1. Hf2 Mo1 N2 Ti1 [Amm2, orthorhombic], S dopant on a N site (SN) (next to 4 Hf, 1 Mo and 1 Ti), 1 out of 8: r2SCAN cell parameter a 3.191 Å, cell length b 7.650 Å, unit-cell parameter c 7.023 Å, average nearest-neighbor distance at the 6-coordinate dopant site 2.354 Å, relative variation of the volume per atom 4.152 %
2. Cu2 Mg3 Pd1 Y3(10-10) slab [P-62m, hexagonal], thickness t = 19.2 Å: vdW-DF2 average DOS within approximately ±0.2 eV of the Fermi level 0.999 states/eV per atom
3. C1 Mg2 N1 Ti4 [P-3m1, trigonal], B dopant on a C site (BC), 1 out of 4: PET-MAD-S 1.6 (machine-learned potential) ΔE_sub 1.55 eV
4. C3 Ga1 Nb2 Ti2 [P63/mmc, hexagonal], Mn dopant on a Ti site (MnTi), 8.33% Mn doping: r2SCAN cell parameter a 3.119 Å, unit-cell parameter c 23.49 Å, average nearest-neighbor distance at the 3-coordinate dopant site 2.070 Å, relative variation of the volume per atom -0.543 %
5. C1 N3 Ti6 V2 [Cm, monoclinic]: LDA average DOS within approximately ±0.4 eV of the Fermi level 0.650 states/eV per atom
6. Cl3 Tl1 Zn1(0 0 1) slab [C2/m, monoclinic], thickness t = 14.6 Å: HSE12 (remark: doubtful: the cell may not be fully relaxed) electron affinity 2.44 eV
7. Hf1 Ti2 Zn3 [P4/mmm, tetragonal]: PBEsol atomic volume 15.7 A^3/atom
8. Cu2 Ru1 Sc8(1 1 0) slab [C2/m, monoclinic], thickness t = 13.4 Å: rev-vdW-DF2 average DOS within approximately ±0.2 eV of the Fermi level 1.090 states/eV per atom
9. Ca1 Ga4 Ir1(0 0 1) slab [Pmma, orthorhombic], thickness t = 6.9 Å: optB88-vdW vacuum work function 3.54 eV
10. Ir3In7 [Im-3m], neutral Ir-on-In antisite (7-fold site), 40-atom cell: r2SCAN mean outward relaxation of the nearest neighbours around the defect -0.093 Å, largest atomic shift in the host crystal 0.238 Å
11. Mg2 N1 Sc6 [Fm-3m, cubic]: MS-B86bl average DOS within approximately ±0.4 eV of the Fermi level 0.975 states/eV per atom
12. Pt8 Ru1(1 1 0) slab [I4/mmm, tetragonal], thickness t = 11.7 Å: vdW-DF-cx average DOS within approximately ±0.2 eV of the Fermi level 1.810 states/eV per atom
13. ScZrP2 [P4/mmm], As substituting for P (next to 2 Sc and 4 Zr), 1 in 16: r2SCAN average DOS within approximately ±0.4 eV of the Fermi level 0.317 states/eV per atom
14. Ga1 N8 Sc5 Y2 [C222, orthorhombic], neutral N interstitial (N_i), cell size N_atoms = 32: PBEsol total spin magnetic moment of the cell 0.995 Bohr magnetons
15. Al1 Ni2 P1(0 1 0) slab [P21/c, monoclinic], thickness t = 13.6 Å: LDA average DOS within approximately ±0.2 eV of the Fermi level 0.420 states/eV per atom
16. O4 Rh1 Ta1 [P2/c, monoclinic], Ir dopant on a Rh site (IrRh), 1 out of 4: r2SCAN cell parameter a 4.530 Å, cell length b 5.705 Å, unit-cell parameter c 5.136 Å, average nearest-neighbor distance at the 6-coordinate dopant site 2.043 Å, relative variation of the volume per atom 0.303 %
17. RbCl2F [P4/mmm], (110) surface, 16.8 Å film: HSE06 electron affinity 3.05 eV
18. orthorhombic copper germanate, Te dopant on a Cu site (TeCu), 1 out of 8: r²SCAN+D3(BJ) (remark: not the ground state; doubtful) total spin magnetic moment of the cell 7 Bohr magnetons
19. NaBaGaF6 [P312], neutral Ga interstitial, 27-atom cell, from the pure elements: HSE06 formation enthalpy 2.99 eV
20. Cs2TeOF4 [Cmcm]: HSE06 calculated maximum gap around the Fermi energy 6.665 eV, calculated energy of the lowest unoccupied state relative to the highest occupied state 6.665 eV
21. NaCl-type gallium telluride, Ge dopant on a Ga site (GeGa), 1 out of 27: vdW-DF3-opt2 (remark: doubtful) average DOS within approximately ±0.4 eV of the Fermi level 0.474 states/eV per atom
22. Ca2 Mg3 Zn1 [R-3m, rhombohedral]: mBEEF average DOS within approximately ±0.4 eV of the Fermi level 0.614 states/eV per atom
23. Mg4 Mo1 N8 W3 [Imm2, orthorhombic]: OFR2 calculated band gap 0.83 eV
24. Al3 Fe2 Ru1 [P4/mmm, tetragonal], neutral Fe-on-Ru antisite defect (FeRu), 24-atom host supercell, chemical potentials taken from the elemental phases: AM05 (remark: doubtful: it includes the strain energy of another functional's geometry) formation enthalpy 0.86 eV